Calculated properties

InPOTeSe2 (P1) by SevenNet-l3i5 (machine-learned potential) => cell volume per atom 29.6 Å³/atom
Cd2Mg2S3Se (Amm2) by DFT (r2SCAN) => wavenumber of the lowest-lying optical phonon at the Brillouin zone centre (negative if imaginary) 40.96 cm⁻¹, direction-averaged lattice contribution to the thermal conductivity at 300 K 8.471 W/mK, mean κ_lat of the monoisotopic crystal at T = 300 K 8.768 W/mK
cubic Sr2Si (Fm-3m) by vdW-DF-cx => theoretical band-gap energy 0.86 eV
ScTiPtGa (P4mm) by PBEsol+DMFT => largest lasting magnetic moment of any d shell in the paramagnetic regime 0.241 Bohr magnetons, maximum instantaneous local moment of a d shell 1.643 Bohr magnetons, ratio of the quasiparticle effective mass to the band mass 1.137